## Ag3AsO4 (R3c), on the lattice of Ag3PO4
DFT-r2SCAN results
mean nearest-neighbour (NN) spacing: 1.895 Å
average distance from the As site to its 4 nearest neighbors: 1.695 Å

## In5GaSe3S3 (No. 156), under biaxial strain of +2.25% in the (0001) plane, other dimensions fixed
r²SCAN+D3(BJ) results
mean nearest-neighbour (NN) spacing: 2.577 Å
shortest bond length from In to its first coordination sphere: 2.550 Å
distance from In to its farthest first-shell neighbor: 2.803 Å

## Ti2PdAu3 (P4mm), on the lattice of Zr2PdAu3
DFT-r2SCAN results
mean nearest-neighbour (NN) spacing: 2.835 Å
average distance from the Ti site to its 10 nearest neighbors: 2.895 Å

## Ca3AlO (Pm-3m), +1% uniaxial strain along [110], other dimensions held
DFT-r2SCAN results
mean nearest-neighbour (NN) spacing: 2.617 Å
shortest bond length from O to its first coordination sphere: 2.412 Å
distance from O to its farthest first-shell neighbor: 2.424 Å

## MgAg2SiSe4 (No. 82), cell parameters taken from MgAg2SiS4
DFT-r2SCAN results
mean nearest-neighbour (NN) spacing: 2.319 Å
average Se-site bond length (first coordination sphere): 2.215 Å

## epsilon-InSe, +2.4% [0001] uniaxial strain, lateral dimensions fixed
HSE06+D3 results
mean nearest-neighbour (NN) spacing: 2.642 Å
shortest bond length from Se to its first coordination sphere: 2.642 Å
distance from Se to its farthest first-shell neighbor: 2.642 Å

## BaN2 (I4/mmm), on the lattice of SrN2
DFT-r2SCAN results
mean nearest-neighbour (NN) spacing: 1.661 Å
average distance from the Ba site to its 10 nearest neighbors: 2.717 Å

## Ag2BiGaS4 (No. 82), cell parameters taken from Ag2BiGaSe4
DFT-r2SCAN results
mean nearest-neighbour (NN) spacing: 2.504 Å
average distance from the S site to its 4 nearest neighbors: 2.650 Å

## In2Ga4NP4As (No. 1), under biaxial strain of +1% in the (100) plane, other dimensions fixed
DFT-HSE06 results
mean nearest-neighbour (NN) spacing: 2.247 Å
shortest bond length from As to its first coordination sphere: 2.416 Å
distance from As to its farthest first-shell neighbor: 2.652 Å

## GeC (No. 166), under biaxial strain of -1.5% in the (0001) plane, other dimensions fixed
DFT-r2SCAN results
mean nearest-neighbour (NN) spacing: 1.772 Å
shortest bond length from Ge to its first coordination sphere: 1.974 Å
distance from Ge to its farthest first-shell neighbor: 1.974 Å

## Pb2SiGe2 (Cm), on the lattice of Sn2SiGe2
DFT-PBEsol results
mean nearest-neighbour (NN) spacing: 2.480 Å
average distance from the Pb site to its 4 nearest neighbors: 2.768 Å

## K5H4F (R-3m), +3.6% shear strain between [0001] and [11-20]
DFT-HSE06 results
mean nearest-neighbour (NN) spacing: 2.752 Å
shortest bond length from K to its first coordination sphere: 2.703 Å
distance from K to its farthest first-shell neighbor: 2.863 Å